{"compound": "rhombohedral Al₂BeO₄", "space_group": "R-3", "system": "temperature: 300", "method": "Boltzmann equation in r2SCAN", "directionally averaged lattice thermal conductivity κL at 300 K from the r2SCAN phonon BTE [W/m-K]": 36.74, "300 K lattice thermal conductivity (LTC) in the lowest-κ direction from r2SCAN Boltzmann transport calculations [W/m-K]": 30.20, "lattice thermal conductivity anisotropy ratio κ_max/κ_min at 300 K (BTE, r2SCAN)": 1.65, "average phonon linewidth-to-frequency ratio at 300 K from the Boltzmann transport equation with r2SCAN [%]": 0.40, "off-diagonal fraction κOD/κL at 300 K (BTE, r2SCAN) [%]": 2.64, "lab value": "Al2BeO4 (alexandrite, Pnma): thermal conductivity = 0.23 W/(cm K) (300 K)"}
{"compound": "trigonal Ga₃In₄N₇", "space_group": "P3₁", "method": "r²SCAN", "density [g/cc]": 6.66, "E_hull (compound itself excluded from the hull) [meV per atom]": 45, "cohesive energy of the solid [eV per atom]": 3.98}
{"compound": "tetragonal Cu₄Ge", "space_group": "I4/m", "system": "(121) surface plane", "method": "r²SCAN", "specific surface energy [J/m2]": 1.16}
{"compound": "Ni2AlB2", "space_group": "Cmmm", "system": "gap: HSE06, wavelength: 193, period: 100, width: 30, height: 150", "method": "r2SCAN, with independent particles", "real part of the film's complex refractive index at 193 nm": 2.30, "film extinction coefficient at 193 nm": 2.15}